HLE17 gives a neutral O vacancy (next to 2 Ga and 2 Mg) in Mg2Ga3AlO8 (space group C2/m) (28-atom cell) a computed widest gap near the Fermi level of 1.946 eV and a computed gap between filled and empty levels of 1.946 eV.
DFT-HSE06 predicts that indium incorporated on the thallium sublattice (site 1 of 2) in Tl<sub>2</sub>HgGeBr<sub>6</sub> (space group R3, #146) (1-in-6 replacement) has a computed widest gap near the Fermi level of 1.260 eV and a computed gap between filled and empty levels of 1.260 eV.
Experimentally, undoped Nb2O5 (U3O8 type) has a band gap of 3.3 eV. DSH gives selenium incorporated on the oxygen sublattice (next to 3 Nb) in R-Nb<sub>2</sub>O<sub>5</sub> (1-in-30 replacement) a computed widest gap near the Fermi level of 3.753 eV and a computed gap between filled and empty levels of 3.753 eV.
When undoped PtS2 (P-3m1) is measured, the band gap is 0.95 eV (layer-type structure). DFT-HSE06 predicts that iron incorporated on the platinum sublattice in 1T-PtS<sub>2</sub> (space group P-3m1, #164) (11.1% Fe doping) (remark: doubtful: the moment doesn't fit the electron count, so bands are partly filled on this k-mesh) has a computed widest gap near the Fermi level of 0.753 eV, a computed gap between filled and empty levels of 0.000 eV, a net spin moment of the cell of 1 μB and a largest spin moment on one atom of 1.173 μB.
DFT-PBEsol predicts that Sn<sub>3</sub>GeO<sub>8</sub> (space group Cm, #8) has a computed widest gap near the Fermi level of 1.953 eV and a computed gap between filled and empty levels of 1.953 eV.
DFT-HSE06 predicts that Zn<sub>2</sub>SSe (space group Pmc2<sub>1</sub>, #26) has a computed widest gap near the Fermi level of 2.685 eV and a computed gap between filled and empty levels of 2.685 eV.
M05-2X predicts that CdHg3ZnSe5 (space group Imm2) has a computed widest gap near the Fermi level of 2.665 eV and a computed gap between filled and empty levels of 2.665 eV.
DFT-HSE06 gives oxygen incorporated on the fluorine sublattice (7-fold site) in SrAg<sub>6</sub>F<sub>8</sub> (space group R-3, #148) (1-in-24 replacement) (remark: doubtful) a computed widest gap near the Fermi level of 1.067 eV.
MS-PBEl gives S substituting for O (10-fold site) in SrUO4 (space group R-3m) (2.08% S) a computed widest gap near the Fermi level of 1.782 eV and a computed gap between filled and empty levels of 1.782 eV.
Experiment gives ZnTe (cubic, F-43m) a band gap of 2.2 eV (298 K). r²SCAN0 predicts that ZnTe (space group P6422) has a computed widest gap near the Fermi level of 2.366 eV and a computed gap between filled and empty levels of 2.366 eV.
In experiments on undoped ZnCu2GeS4 (stannite, I-42m), the band gap is 2.25 eV (300 K, direct). HISS predicts that a Mo atom occupying a Zn lattice site in stannite ZnCu<sub>2</sub>GeS<sub>4</sub> (1 out of 5) (remark: doubtful: the cell isn't fully relaxed) has a computed widest gap near the Fermi level of 1.235 eV, a computed gap between filled and empty levels of 1.235 eV, a net spin moment of the cell of 2 μB and a largest spin moment on one atom of 1.325 μB.
DFT-HSE06 gives Ca substituting for Na in NaGeP (space group R3m) (1 in 16) a computed widest gap near the Fermi level of 1.101 eV and a computed gap between filled and empty levels of 0.000 eV.